Formula; Symmetry; Case; Theory; Remark; Energy per atom referenced to the Fm-3m atomic arrangement [meV atom⁻¹]
Ba2RuFeO6; P4/mmm; P4/mmm order with 67% unlike pairs; PBEsol; doubtful; -8.491
Ni6SiGe; P4/mmm; P4/mmm order with 33% unlike pairs; PBEsol; -; -5.235
ordered Pt3Al0.5In0.5; P4/mmm, no. 123; P4/mmm order with 33% unlike pairs; WC; doubtful: it includes the strain energy of another functional's geometry; -22.31
intermetallic Ti2MoRh; P4/mmm, no. 123; P4/mmm order with 67% unlike pairs; RPA@r2SCAN; -; -20.07
InFeIr2; P4/mmm; P4/mmm order with 67% unlike pairs; r2SCAN-L; doubtful: it includes the strain energy of another functional's geometry; 26.62
intermetallic MgZrNi2; P4/mmm, no. 123; P4/mmm order with 33% unlike pairs; RPA@r2SCAN; -; 32.57
rubidium potassium phosphide (RbK2P); P4/mmm, no. 123; P4/mmm order with 33% unlike pairs; RPA@r2SCAN; -; 294.7
AgSbH6; P4/mmm, no. 123; P4/mmm order with 67% unlike pairs; HSE06; doubtful: it includes the strain energy of another functional's geometry; 45.24
magnesium tin fluoride (MgSnF6); P4/mmm, no. 123; P4/mmm order with 67% unlike pairs; MS2; doubtful: it includes the strain energy of another functional's geometry; 78.91
intermetallic Sr2HgSn; P4/mmm, no. 123; P4/mmm order with 67% unlike pairs; PET-OMAD-S (machine-learned potential); -; 40.06
ordered Mg0.5Zn0.5Pd; P4/mmm, no. 123; P4/mmm order with 67% unlike pairs; HSE06; doubtful: it includes the strain energy of another functional's geometry; -8.405
rhodium silver germanide (Rh2AgGe); P4/mmm, no. 123; P4/mmm order with 33% unlike pairs; RPA@r2SCAN; -; -72.95
manganese iron silicide (MnFe2Si); P42/mmc, no. 131; -; optPBE-vdW; doubtful: it includes the strain energy of another functional's geometry; 87.95
intermetallic ZrCo2Al; P4/mmm, no. 123; P4/mmm order with 67% unlike pairs; r²SCAN; doubtful; 108.3
barium ruthenium niobium oxide (Ba2RuNbO6); P4/mmm, no. 123; P4/mmm order with 33% unlike pairs; PET-OMat-S (machine-learned potential); -; 38.40
intermetallic RhPdIn2; Pm-3m, no. 221; -; r²SCAN; doubtful; -12.33